single Ni atom on suspended single-layer InSe with one V_Se in the top face
functional: HSE06+rVV10 on r2SCAN+rVV10 geometries
remark: the same calculation in r2SCAN+rVV10 missed its lab check
E_ads at the most favorable site, referenced to the isolated atom, positive for binding: 4.10 eV
energy of the transition state for crossing the sheet, with the free atom as zero: -1.87 eV

a-SiO2 slab with 4.1 surface OH per nm², reaction O-H* + Ru(cymene)(chd) → O-Ru(chd)(cymene·H)* (Ru(cymene)(chd) = (1,3-cyclohexadiene)(p-cymene)ruthenium) at a full inhibitor layer of (dimethylamino)trimethylsilane (bound by SiMe3(NMe2) + H* → SiC3H9* + C2H7N; 2.8 per nm²), 1.45 nm² supercell, gas pressure 10 Pa
functional: transition-state theory on optB88-vdW//r2SCAN+rVV10
remark: not checked against measurements; from a constrained structure, not a true saddle; includes a rearrangement of the surface; one patch of a glass that a learned potential made; the slab has a lower form; with estimated vibrations
log10 k_fwd (k_fwd in s⁻¹, adsorbed reactant) at 250 °C: -29.1

polar orthorhombic (Pca21) HfO2 with Y on 12.5% of the cation sites and Nb on 12.5% of the cation sites, zero external stress, one Hf24Y4Nb4O64 SQS supercell, one domain, index 1 for the long axis and 3 for the polar axis, pointing along P relative to fluorite
functional: DFT (LDA)
remark: not checked against measurements
stress-form piezoelectric constant (e33): -1.65 C/m2
stress-form piezoelectric constant (e31): -1.48 C/m2
stress-form piezoelectric constant (e32): -1.47 C/m2
stress-form piezoelectric constant (e15): -0.20 C/m2
stress-form piezoelectric constant (e24): 0.82 C/m2

dissociation step *CHCHCHCHC → *CHCHCHC + *CH on the (110) facet of NiAl terminated by both Al and Ni
functional: harmonic transition-state theory on r2SCAN+rVV10//rev-vdW-DF2
remark: the same calculation in rev-vdW-DF2 missed its lab check on barriers
lg(k_fwd/s⁻¹) at 200 °C: -3.0
lg(k_fwd/s⁻¹) at 300 °C: -0.3
lg(k_fwd/s⁻¹) at 400 °C: 1.7
log10 of the site-normalized backward rate constant in s⁻¹ at unit coverages, 300 °C: 3.4